DFT results

formula & space group & system & theory & result \\
\hline
Zr2Co5AlB2 & P4/mbm & (110) surface & r²SCAN & vacuum work function 4.03 eV \\
wurtzite mercury(II) sulfide & - & - & r2SCAN+rVV10 & shear elastic modulus 13 GPa; tensile modulus 37 GPa \\